Task: estimate the r2SCAN+U result for MnSrSi$_{4}$O$_{10}$ [P4/ncc].
Answer: density of states effective mass for electrons 0.68 m₀, effective density of states in the conduction band at 300 K 1.4e+19 cm⁻³, energy offset of the next same-spin conduction band 0.34 eV, hole mass 43 m₀, m$_{h}$* (DOS) 16 m₀ and effective density of states at the valence band edge at 300 K 1.6e+21 cm⁻³

Task: estimate the r2SCAN meta-GGA result for WO2(SeO3) [Cc].
Answer: density of states effective mass for electrons 6.2 m₀, effective density of states in the conduction band at 300 K 3.9e+20 cm⁻³, energy difference between the first and second conduction bands 0.77 eV, hole mass 2.0 m₀, m$_{h}$* (DOS) 5.3 m₀ and effective density of states at the valence band edge at 300 K 3e+20 cm⁻³